DFT results

formula, space group, case, method, surface energy [J/m²]
MnFe5Co6, Immm, (101) surface, r2SCAN meta-GGA, 2.9